transition-state theory on r²SCAN+rVV10 (no better than guessing on published processes) run on pristine TiN(100) against an amorphous HfO2 surface carrying 6.7 OH groups per nm², initial uptake of tetrakis(dimethylamido)hafnium after the inhibitor butylphosphonic acid (100 Pa; a layer with a one-molecule gap in each cell wherever it stays), gas-phase precursor at a pressure of 10 Pa (remark: this method missed its lab check on sticking probabilities; first steps on ideal surfaces, not a film's selectivity; one patch of a glass that a learned potential made; the limits are for a further step that takes 1 s or no time; this approach missed its lab check on selectivity; uptake on HfO2 may be too high; uptake on TiN(100) is rough) finished: lower limit of log10 of the uptake rate on TiN(100) over that on HfO2 at 350 °C = -18.9, upper limit of log10 of the uptake rate on TiN(100) over that on HfO2 at 350 °C = -16.5